[LAK on r2SCAN geometries] low-density amorphous structure of InGaZnO4 at 5.24 grams per cubic centimetre, O atom (bonded to 1 In, 1 Ga and 1 Zn; 2.70 Å from the defect) at interstitial H (charge -1; as H on metal; nearest metals Zn at 1.8 Å, In at 1.9 Å, In at 2.8 Å, Ga at 2.8 Å and In at 3.1 Å) (remark: such values missed their lab check; a learned potential made the glass; usually not the lowest form at this charge; the sign means little, as η is near 1): quadrupole coupling C_Q of ¹⁷O = -4.02 MHz